We ran r2SCAN+rVV10 on a neutral sulfur vacancy (V_{S}) (next to 3 W) in NbW3S4Se4 [P-6m2] (cell size N_atoms = 36) and found that its DOS near EF (about ±0.4 eV) is 0.260 states/eV per atom.